Computed values

Crystal	Space group	System	Theory	Remark	Result
Co growth on Co(0001) by thermal ALD, half-cycle A: CoH(PF3)4, half-cycle B: H2O2	-	doses: 10 Pa for 2 s then 100 Pa for 10 s, with 5 s purges	a mean-field microkinetic model on optB88-vdW//rev-vdW-DF2 (worse than guessing on published processes)	this model missed its lab check; no growth of Co, with solid Co3O4 favoured; that may be false, as this functional puts deposition too far uphill	net Co loading per cycle at T = 100 °C 0.013 atoms/nm²; net Co loading per cycle at T = 200 °C 0.00 atoms/nm²
gaseous Hf(OMe)4(py)	-	name: tetramethoxo(pyridine)hafnium	ωB97M-V without VV10//ωB97X-D3(BJ)	-	dipole moment μ 4.12 D
HfZrO4	Pc, monoclinic	C-Sc pair (CO–ScHf), polar orthorhombic phase, Hf and Zr in alternate (001) planes, charge -1, at a 3-fold site of O, C1 symmetry, local vibrational mode: the only one, mainly a stretch of O-C	r2SCAN	its lab check passed, but had no case like this; may lie within the host's longitudinal optical band	ω_harm 811 1/cm; harmonic LVM frequency (defect carbon as ¹³C instead of ¹²C) 792 1/cm; ¹⁸O-labelled mode wavenumber in the harmonic approximation (label replacing one ¹⁶O at 1.52 Å from the C of the defect) 801 1/cm
β-Si3N4(0001) with 6.0 NH2 and 6.0 NH per nm²	-	surface N atom (bonded to 2 H and Si, and to Zr of the adsorbate; 0.2 Å above the adsorbate-free surface's top heavy atom) beside the adsorbed product of the step N-H* + Zr(NEtMe)4 → N-Zr(NEtMe)3* + HNEtMe, coverage 0.67 per nm²	r2SCAN on r2SCAN+rVV10 geometries	the product may have lower forms	ground-state Bader charge of N -1.62 e; Bader atomic charge q(N) in the core-hole final state, hole charge counted -1.44 e
c-BAs	-	Fe substituting for B (FeB), net spin 5 μB at charge 0 and 4 μB at charge -1	r2SCAN	the spin is unsure; such values missed their lab check	reorganisation energy λ for q = 0, starting at the q = -1 equilibrium geometry 0.05 eV; S (q = 0, from the q = -1 geometry) 1.6; 1D effective phonon energy ħΩ, charge 0, 0/-1 CCD 32 meV; reorganisation energy λ for q = -1, starting at the q = 0 equilibrium geometry 0.05 eV; S (q = -1, from the q = 0 geometry) 1.6; 1D effective phonon energy ħΩ, charge -1, 0/-1 CCD 33 meV
missing O atom at the (010) 180° domain wall of ferroelectric orthorhombic HfO2 (space group Pca2₁)	-	with the tetragonal pattern kept and the polar layers in register, charge +1, defect at (0.25, 0.25, 0.25) of the non-polar parent's cell, 4-fold O site, one defect per 53 Å² of wall, wall moving with oxygen staying in its cation tetrahedron	r2SCAN on r2SCAN+rVV10 geometries	not checked against measurements; uncorrected for its images' field, which can attract the wall	domain-wall step barrier through the defect, easier direction 0.053 eV; activation energy for the domain wall to step through the defect (harder direction) 0.419 eV; Ea for domain-wall motion past the defect (overall, easy direction) 0.750 eV; overall energy barrier for the domain wall to pass the defect, harder direction 0.752 eV
ZrO2	Pca21, orthorhombic	polar orthorhombic structure, axes b < c < a, in tension along [001], other stresses relaxed	r2SCAN	-	true stress in tension at 8.8% strain 20.8 GPa; true stress in tension at 10% strain 16.2 GPa
bilayer of a-HfO2 on top of a-InGa3Zn2O8	-	Hf atom (bonded to 6 O at 2.04 to 2.24 Å; 3.4 Å from the defect's centre; at the interface) at an O vacancy with added N (charge +3; spin moment 2 μB; 0.1 Å into the amorphous HfO2 from the interface) in a stack	HSE06 ΔSCF	atoms' shifts narrowly missed their lab check; one small model of the interface; the mean of any spin-split line; includes a wider rearrangement of the stack; atoms move off their sites; the frozen core made Hf's shifts 21% too large in test molecules	Hf 4f chemical shift relative to the same atom in the absence of the defect 0.83 eV
wurtzite GaN with Be on 8.33% of the cation sites and Hf on 8.33% of the cation sites	-	stress-free, one quasi-random Ga40Be4Hf4N48 cell, single domain	r2SCAN	the same calculation in r2SCAN+rVV10 missed its lab check	piezoelectric coefficient d33 3.6 pm/V; piezoelectric coefficient d31 -1.7 pm/V; piezoelectric coefficient d15 -2.6 pm/V; effective d33,f of a film clamped by its substrate, along c 2.60 pm/V
reaction Al(MeCp)I* → AlI* + (MeCp)* on Al-terminated D023-ZrAl3(110)	-	-	r2SCAN+rVV10//rev-vdW-DF2	the same calculation in rev-vdW-DF2 missed its lab check	intrinsic activation energy of the surface step, from the adsorbed reactant 0.48 eV
α-Al2O3	R-3c, rhombohedral	Mg-N pair (MgAl–NO), charge +3, spin 1/2, about C1 symmetry, nucleus: O with 1 N at 1.34 Å and 2 Al at 1.90 to 2.10 Å, 1.34 Å from the atom with the most spin	PBEsol on HSE06 geometries	-	isotropic ¹⁷O HFCC -7.06 MHz; anisotropic ¹⁷O hyperfine coupling constant b (A∥ = a + 2b) -30.4 MHz; quadrupolar coupling constant χ of oxygen-17 -11.6 MHz; local spin population from Voronoi analysis 0.172 electrons
ZrSiO4	I41/amd	Y on Zr's site next to interstitial H, charge -1, spin 1/2, about C1 symmetry, nucleus: H with 1 O at 0.98 Å and 1 Zr at 2.55 Å, part of the defect, 2.55 Å from the atom with the most spin	r2SCAN on HSE06 geometries	this charge is never the stable one	¹H isotropic hyperfine coupling constant 7.58 MHz; ¹H anisotropic hyperfine constant b (A∥ = a + 2b) 4.04 MHz; local spin population from Voronoi analysis 0.017 electrons
polar orthorhombic (Pca21) HfO2 with Y on 6.25% of the cation sites and compensating vacancies on 1.56% of the O sites	-	clamped to the polar phase's (001) plane at 0% biaxial strain, in its own lowest orientation, one quasi-random Hf30Y2O63 cell	LDA	not checked against measurements	shortest pseudocubic lattice parameter 4.993 Å; intermediate edge length of the pseudocubic cell 5.026 Å; longest cell edge in the pseudocubic setting 5.194 Å
gaseous Te(NH2)(OtBu)	-	name: amido(tert-butoxo)tellurium	ωB97M-V without VV10//ωB97X-D3(BJ)	-	dipole moment μ 1.56 D
the gas-phase reaction MoO2(acac)2 + SiH(NH2)3 → MoH(O)(OSi(NH2)3)(acac)2	-	second reactant: a molecular model of a hydride on nitride; surface modeled: silicon nitride; acac: acetylacetonate	transition-state theory with Eckart tunneling on r2SCAN-D4//ωB97X-D3(BJ)	not checked against measurements	log10(k∞/cm³ molecule⁻¹ s⁻¹) at 100 °C -25.9; log10(k∞/cm³ molecule⁻¹ s⁻¹) at 200 °C -24.0; log10(k∞/cm³ molecule⁻¹ s⁻¹) at 300 °C -22.7; log10(k∞/cm³ molecule⁻¹ s⁻¹) at 400 °C -21.8
α-cristobalite SiO2(101) with single silanols (one OH per surface Si) at 4.9 per nm²	-	reaction O-H* + VO(OiPr)3 → O-V(OH)(OiPr)3* (addition across a double bond), 1.63 nm² cell	r2SCAN+rVV10	-	H-O bond length of the newly formed bond in the product 0.97 Å; V-O bond length of the newly formed bond in the product 1.93 Å